## polar orthorhombic (Pca21) HfO2 with Al on 6.25% of the cation sites and compensating vacancies on 1.56% of the O sites, clamped to the polar phase's (111) plane at +2% biaxial strain, in its own lowest orientation, one quasi-random Hf30Al2O63 cell
HSE06 on r2SCAN+rVV10 geometries results
remark: not checked against measurements
theoretical bandgap energy (counting any defect levels): 5.38 eV

## ZrO2 in the tetragonal P42/nmc phase with 6.25% germanium substitution on the cation sublattice, Zr30Ge2O64 SQS supercell, one configuration, matched to the polar phase's (111) plane at 0% biaxial strain, own lowest-energy orientation
r2SCAN+rVV10 results
remark: not checked against measurements
theoretical bandgap energy (counting any defect levels): 4.66 eV